Formula	Case	Method	Remark	log10 θ_mol,eq (fractional, non-reactive) at 250 °C
OH-terminated amorphous SiO₂ (4.1 OH nm⁻²)	HfI4 adsorbed on a full inhibitor layer of trimethoxy(propyl)silane (bound by Si(nPr)(OMe)3 + H* → SiC5H13O2* + CH4O; 2.8 per nm²), 1.45 nm² cell, gas at 10 Pa	transition-state theory on rev-vdW-DF2//r2SCAN+rVV10	not checked against measurements; one patch of a glass that a learned potential made; the slab has a lower form; with estimated vibrations	-10.6
a-Si₃N₄ with 4.3 NH₂/nm² and 4.3 NH/nm²	SiHCl3 adsorbed, 1.16 nm² cell, gas at 10 Pa	transition-state theory on r2SCAN+rVV10	not checked against measurements; includes a surface proton's move; one patch of a glass that a learned potential made; the slab has a lower form	-5.9